Simulation summary

[r2SCAN] Tc₂O₃F₃ (space group R3̄, #148): mean net atomic charge of Tc from Bader analysis = 2.36 e, mean net atomic charge of O from Bader analysis = -0.88 e, mean net atomic charge of F from Bader analysis = -0.69 e
[r2SCAN] CaIrP (space group Pmc2₁, #26): computed band gap = 0.0 eV
[r2SCAN] La3Ni (space group P21/m): La 5d partial density of states at the Fermi level per eV per La atom = 1.06, La 4f partial density of states at the Fermi level per eV per La atom = 0.12, Ni 3d partial density of states at the Fermi level per eV per Ni atom = 0.32
[r2SCAN] Ni₁₄PtGe (space group Amm2, #38): Ni–Ni nearest-neighbor distance = 2.44 angstrom, minimum Ni–Pt interatomic distance = 2.50 angstrom, minimum Pt–Ge interatomic distance = 2.50 angstrom
[r2SCAN] Nd4Si2O7Se3 (space group I41/amd): valence-band separation Ev1 − Ev2 = 0.13 eV
[r2SCAN] KSrB12 (space group Fm-3m): absorption cross section per unit volume of a small sphere in water from 400 to 700 nm = 4.3 μm²/μm³, absorption cross section per unit volume of a small sphere in water from 700 to 1350 nm = 27 μm²/μm³
[r²SCAN+rVV10] CsLiThSe₃ (space group Cmcm, #63): computed direct band gap = 2.81 eV, computed fundamental gap including spin–orbit effects = 2.78 eV
[r2SCAN] silver selenide (Ag₂Se) (space group Pnma, #62): bulk modulus −V(∂P/∂V) = 61.8 GPa
[r²SCAN+U] BaTi₈O₁₆ (space group C2/c, #15): formation energy = -3.3 eV atom⁻¹
[r2SCAN] Y₂Pt₃ZnSn₄ (space group P4̄m2, #115): mean atomic volume = 22 Å³/atom
[r²SCAN shifted to the HSE06 gap] La2Mo3O12 (space group P-421m): lowest photon energy with direct absorption coefficient α_dir ≥ 1 μm⁻¹ = 5.41 eV, computed onset energy in excess of the band gap Eg = 0.19 eV, lowest photon energy with direct absorption coefficient α_dir ≥ 10 μm⁻¹ = 5.69 eV, α at 589 nm (direct transitions only) = 0.00 per μm, maximum theoretical PV efficiency for a 0.5-micrometer-thick absorber (direct absorption only) = 0.0 %
[r²SCAN+rVV10] copper indium diselenide (CuInSe₂) (space group I4̄2m, #121): electron effective mass = 0.27 mₑ [lab value: CuInSe2 (I-42d): electron mass = 0.09 m_e (approximate)]